A Mo substitutional in Ge (at the measured lattice, charge 0, spin 1, about Td symmetry, nucleus: Ge with 3 Ge at 2.45 Å and 1 Mo at 2.49 Å, 2.49 Å from the atom with the most spin, mean of 4 alike) was studied in hybrid DFT (HSE06) (remark: the isotropic part lacks core polarization), where its ⁷³Ge hyperfine principal value A$_{1}$ (ordered by increasing magnitude) equals 16.9 MHz, its intermediate-magnitude principal value of the ⁷³Ge hyperfine tensor equals 16.9 MHz and its ⁷³Ge A-tensor eigenvalue of largest magnitude equals 20.5 MHz.

Ni on Si's site in zinc-blende SiGe (F-43m) (an ordered alloy, charge -1, spin 1/2, about Cs symmetry, nucleus: Ge with 1 Ni at 2.29 Å and 3 Si at 2.35 to 2.43 Å, 2.29 Å from the atom with the most spin) was studied in hybrid DFT (HSE06) (remark: not the lowest state that a search found; not HSE06's ground state; the isotropic part lacks core polarization), where its ⁷³Ge hyperfine principal value A$_{1}$ (ordered by increasing magnitude) equals 13.6 MHz, its intermediate-magnitude principal value of the ⁷³Ge hyperfine tensor equals 13.6 MHz and its ⁷³Ge A-tensor eigenvalue of largest magnitude equals 24.9 MHz.